With revPBE, we obtain for monoclinic Ga5InP3As3 (Cm) (remark: doubtful: it includes the strain energy of another functional's geometry) a heat of formation of -0.31 eV per atom.
With PBEsol, we obtain for C substituting for N (next to 4 Si) in GeSi5N8 (R-3m) (1 in 16) an energy of substitution of 3.96 eV.
Calculations on hexagonal AlSr3N3 (P63/m) with HSE06@PBE yield a theoretical smallest valence-to-conduction band gap at the same k-point of 1.537 eV.
Calculations on a rhombohedral YCuOS(11-20) slab (R3m) (thickness t = 5.7 Å) with SevenNet-0 (machine-learned potential) yield a surface energy of 0.76 J/m².